{"compound": "3-layer MoS2 with AbA BcB AbA stacking", "system": "stacking written from the bottom layer up, anion sites capitalized, field D/ε0 applied normal to the layers, positive toward the top, no relaxation in the field, top vacuum referenced to bottom vacuum after subtracting the applied potential ramp", "method": "DFT (LDA)", "remark": "not checked against measurements", "ΔV at D/ε_0 = -2 V/nm [mV]": -3119.8, "ΔV at D/ε_0 = -1 V/nm [mV]": -1560.0, "ΔV at D/ε_0 = -0.4 V/nm [mV]": -624.0, "ΔV at D/ε_0 = 0 V/nm [mV]": 0.0, "ΔV at D/ε_0 = 0.4 V/nm [mV]": 624.0, "ΔV at D/ε_0 = 1 V/nm [mV]": 1560.0}